Simulation summary

At the a mean-field microkinetic model on r²SCAN+rVV10//rev-vdW-DF2 (worse than guessing on published processes) level, thermal-mode ALD Rh on Rh(111) (precursor: RhH(PF3)4, co-reactant: N2O) (doses: 10 Pa for 2 s then 100 Pa for 10 s, with 5 s purges) (remark: this model missed its lab check; the slab's lower magnetic state isn't used; no growth of Rh, with solid RhP2 favoured; that may be false, as this functional puts deposition too far uphill; the precursor alone deposits more if its residues can form a compound; a gap in growth may be false, as a full layer can jam in the model) shows a net Rh GPC at 300 °C of 0.00 atoms/nm².